crystal	symmetry	method	remark	Pockels tensor component r22 [pm/V]	Pockels tensor component r43 [pm/V]	Pockels tensor component r12 [pm/V]	Pockels tensor component r32 [pm/V]	Pockels tensor component r63 [pm/V]	Pockels tensor component r61 [pm/V]
monoclinic GePN3	P2_1, #4	r2SCAN meta-GGA	signs depend on the cell's orientation	1.72	-1.35	-1.23	-0.99	0.53	-0.53